Computed values

[GGA-PBEsol] CoPdNi4 (space group P3m1, No. 156): elastic constant C13 = 129.1 GPa, elastic constant C33 = 403.0 GPa, elastic constant C44 = 84.36 GPa, maximum site-projected spin moment = 1.756 μB, Poisson's ratio (Voigt–Reuss–Hill average) = 0.304, polycrystalline P-wave velocity = 6.019 km/s
[GGA-PBEsol] BaZnGa3 (space group I-4m2): bulk modulus B = 55 GPa
[MACE-MPA-0 (machine-learned potential)] RbBiOTe (space group R3m, No. 160): min. optical phonon freq. at Γ (imag. as negative) = 21.22 cm^-1
[r²SCAN+D3(BJ)] ordered TaTe0.25Se1.75 (space group P3m1, No. 156): heat of formation = -0.8 eV/atom
[HSE06+D3(BJ)] Sb4Se3 (space group R-3m, No. 166): atomic volume = 26 Å³/atom
[GGA-PBEsol] CrMo2Ru6Si3 (space group Immm, No. 71): min. optical phonon freq. at Γ (imag. as negative) = -45.42 cm^-1
[MVS] PrInSe2 (space group Amm2): calculated energy band gap = 0.0 eV
[r²SCAN+D3(BJ)] Rb2I2BrCl (space group P-1), 2 + 2 superlattice: average electron effective mass = 0.94 m0
[rVV10] Ge2STeSe2 (space group Cm) (remark: doubtful: the gap is so narrow that the bands may be inverted): directionally averaged hole effective mass (harmonic mean) = 1.475 m0
[SOGGA] Ca2Ga3 (space group Immm, No. 71), lattice fixed to that of Ca2Al3: DOS near E_F (about ±0.2 eV) = 0.591 states/eV per atom
[r²SCAN] HfTi3Ga4Sb4 (space group I4mm): atomic volume = 20 Å³/atom
[sX-LDA] LiCuGa2Se4 (space group I-42m, No. 121): calculated E_g^dir = 1.694 eV, directionally averaged hole effective mass (harmonic mean) = 0.424 m0
[r²SCAN] NaYIn2Br6 (space group R3, No. 146): ρ = 3.939 g cm⁻³, average nearest-neighbor distance = 2.909 angstrom, a = 7.884 angstrom, unit-cell edge length c = 19.28 angstrom, average distance from the Br site to its 4 nearest neighbors = 3.110 angstrom
[MACE-MPA-0 (machine-learned potential)] Ag2CdGeSe2Te2 (space group Fmm2, No. 42): heat of formation = -0.3 eV/atom
[SG4] Zr2ZnN (space group P6_3/mmc, No. 194): atomic volume = 16 Å³/atom
[GGA-PBEsol] Fr2CuF5 (space group P4/mmm, No. 123) (remark: doubtful): elastic constant C44 = 14.74 GPa, Poisson's ratio (Voigt–Reuss–Hill average) = 0.306, polycrystalline P-wave velocity = 2.579 km/s, polycrystalline transverse sound velocity = 1.364 km/s, elastic-constant Debye temperature T_D = 162.2 K